Q: What does vdW-DF3-opt2 give for GeC2N4 (space group #224) (on the lattice of SiC2N4)?
A: The lowest zone-centre optic mode frequency (negative when imaginary) is -291.8 cm^-1.